silicon carbide (SiC) (space group P3m1), carbon-site phosphorus (P_C) (site 5 of 5), 1 in 20 by DFT (PBE) -> length of lattice vector a 3.126 angstrom, lattice parameter c 12.78 angstrom, average distance from the dopant site to its 4 nearest neighbors 2.156 angstrom, ΔV_atom/V_atom 3.004 %
ordered Sn0.5Si0.5O2 (space group Cmmm), (0 1 0)-oriented surface, 13.0 Å film by DFT (PBE) -> surface energy γ 1.03 J/m²
YSc5N6 (space group P2/m) by DFT (r2SCAN) -> mean bond length at the Sc site for 6-fold coordination 2.279 angstrom
ZrSnS4 (space group C2/m) by DFT (LDA) -> atomic volume 21.4 A^3/atom
YB2, (11-20) film, about 10 Å thick by WC -> density of states within about 0.2 eV of the Fermi energy 0.479 states/eV per atom
Th4Al7Zn (space group P2/m), far pair by r²SCAN+SOC (remark: doubtful: it includes the strain energy of another functional's geometry) -> pairwise interaction energy ΔE_int (positive = repulsive) 0.001 eV
WHfMoReSe8 (space group Pmm2) by DFT (PBE) (remark: doubtful: it includes the strain energy of another functional's geometry) -> enthalpy of mixing ΔH_mix from the Pmm2 end members WMo2ReSe8 and WHf2ReSe8 42.52 meV atom⁻¹
TiTaSi2 (space group Immm), (0 1 0)-oriented surface, 4.5 Å film by DFT (PBE) -> E_vac − EF 3.76 eV
cupric oxide (CuO) (space group P42/mmc), (1 0 1)-oriented surface, 7.6 Å film by PBE+D3(BJ) (remark: doubtful: it includes the strain energy of another functional's geometry) -> surface energy γ 0.98 J/m²
TeO3 (space group Pnma), (100) surface, 13.2 Å film by DFT (PBE) -> surface energy γ 1.12 J/m²
cubic Rb2TeBr6, substitutional potassium on the rubidium site, on 1 of 8 sublattice sites by PBE+D3(BJ) (remark: doubtful: it includes the strain energy of another functional's geometry) -> energy of substitution 0.20 eV
Cu2Al3 (space group P-3m1), (10-10)-oriented surface, 10.8 Å film by PBEsol+D3(BJ) (remark: doubtful: it includes the strain energy of another functional's geometry) -> surface energy γ 2.19 J/m²
CsCl-type TiFe, (1 1 0)-oriented surface, 12.4 Å film by DFT (PBEsol) -> density of states within about 0.2 eV of the Fermi energy 0.696 states/eV per atom
ordered Hf0.5Zr0.5O2 (space group Cmmm), (0 1 0)-oriented surface, 13.8 Å film by DFT (PBEsol) -> E_vac − E_VBM 7.26 eV
magnesium metasilicate (MgSiO3) (space group C2/m) by TPSS (remark: doubtful: it includes the strain energy of another functional's geometry) -> heat of formation -2.86 eV/atom; vs measured: MgSiO3 (orthoenstatite, Pbca): formation enthalpy -1546.3 kJ/mol (298 K, calorimetry)
W2V2S7Se (space group Pm) by DFT (r2SCAN) -> density of states within about 0.4 eV of the Fermi energy 0.416 states/eV per atom